Simulation summary

Q: What does r²SCAN+rVV10 give for LiMgIn2Br5 (Cmc21)?
A: The shortest Li–Br bond length is 2.45 Å, the shortest Mg–Br bond length is 2.67 Å and the shortest In–Br bond length is 3.11 Å.

Task: estimate the DFT-r2SCAN result for SrRhPdP2 (I-4m2).
Answer: shortest P–P distance 2.26 Å, shortest Pd–P bond length 2.47 Å, shortest Rh–P bond length 2.47 Å and shortest Sr–P bond length 3.16 Å